Calculated properties

compound  symmetry  case  method  remark  result  measured
tetragonal WAg₂Cu  I4/mmm  -  vdW-DF3-opt1  -  DOS near E_F (about ±0.2 eV) 0.864 states/eV per atom; avg. Fermi velocity v_F 2.783 10⁵ m/s  -
cubic Ti₂Ru₆B  Fm3̄m  -  hybrid DFT (HSE06)  -  DOS near E_F (about ±0.2 eV) 0.837 states/eV per atom; arithmetic mean of the Voigt and Reuss shear moduli 109.9 GPa; polycrystalline Young's modulus (Hill) 291.8 GPa; C11 382.7 GPa; C12 232.8 GPa; C44 142.0 GPa  -
hexagonal Gd₂In  P6₃/mmc  -  DFT (r2SCAN)  -  DOS near E_F (about ±0.2 eV) 0.920 states/eV per atom; spin polarization near the Fermi level 41.06 %; max. atomic spin moment m_s 7.667 Bohr magnetons  -
Mn3Si  Fm-3m  -3.6% uniaxial strain along [001]  DFT (PBEsol)  doubtful  DOS near E_F (about ±0.2 eV) 1.059 states/eV per atom; avg. Fermi velocity v_F 1.734 10⁵ m/s; spin polarization near the Fermi level 66.42 %; max. atomic spin moment m_s 2.132 Bohr magnetons; strain energy 9.090 meV atom⁻¹; uniaxial normal stress (compression negative) -6.992 GPa  unstrained Mn3Si (Heusler type, Fm-3m): ordered moment 0.2 μB (for Mn, Mn II site, approximate)
Ag3SbTe4  I-42m  -  optB88-vdW  -  DOS near E_F (about ±0.2 eV) 0.347 states/eV per atom  -
tetragonal YbRu₂P₂  I4/mmm  -  DFT (PBEsol)  -  DOS near E_F (about ±0.2 eV) 0.822 states/eV per atom  -
orthorhombic B₂NAs  Pmn2₁  on the lattice of B2NP  WC  -  DOS near E_F (about ±0.2 eV) 0.052 states/eV per atom  -
rhombohedral SrPtPdZn  R3m  -  DFT (r2SCAN)  -  DOS near E_F (about ±0.2 eV) 0.308 states/eV per atom; avg. Fermi velocity v_F 7.097 10⁵ m/s  -
tetragonal Sb₂CrO₂S₃  I4/mmm  -  HISS  -  DOS near E_F (about ±0.2 eV) 0.200 states/eV per atom; spin polarization near the Fermi level 36.71 %; max. atomic spin moment m_s 3.033 Bohr magnetons  -
rhombohedral SrAgIn₂  R3m  -  DFT (PBEsol)  -  DOS near E_F (about ±0.2 eV) 0.396 states/eV per atom; avg. Fermi velocity v_F 7.186 10⁵ m/s; arithmetic mean of the Voigt and Reuss shear moduli 19.41 GPa; polycrystalline Young's modulus (Hill) 50.51 GPa; C11 84.38 GPa; C12 41.75 GPa  -
tetragonal TaVMoRu  P4mm  -  DFT-LDA  -  DOS near E_F (about ±0.2 eV) 0.468 states/eV per atom; avg. Fermi velocity v_F 3.792 10⁵ m/s  -
Ta3InC  Cmcm  -  optB88-vdW  -  DOS near E_F (about ±0.2 eV) 0.419 states/eV per atom  -
rhombohedral TlGaPAs  R3m  -  EV93  -  DOS near E_F (about ±0.2 eV) 0.026 states/eV per atom  -
trigonal TiTaGaC  P3̄m1  +1.5% biaxial strain in the (0001) plane  DFT-LDA  -  DOS near E_F (about ±0.2 eV) 0.323 states/eV per atom  -
rhombohedral CdScS₂  R3̄m  -  DFT (r2SCAN)  -  DOS near E_F (about ±0.2 eV) 0.687 states/eV per atom; avg. Fermi velocity v_F 3.010 10⁵ m/s; directionally averaged bare plasma frequency 3.277 eV; intraband plasma energy for polarisation parallel to the basal plane 2.506 eV; c-axis unscreened plasma energy 4.433 eV; direction-averaged ρλ 16.39 10⁻¹⁶ Ω m²  -
tetragonal TaNbRu₄Pt₂  I4/mmm  -  hybrid DFT (HSE06)  -  DOS near E_F (about ±0.2 eV) 0.476 states/eV per atom  -